First-principles data

RPBE gives fluorite CoSi2 Σ5 (310)[001] symmetric tilt grain boundary with W replacing Si (boundary loaded with 1.12 solute atoms per nm²) (remark: not checked against measurements; a lower structure may exist) a segregation energy relative to the equivalent site in bulk CoSi2 (negative if bound), most stable site of -0.50 eV.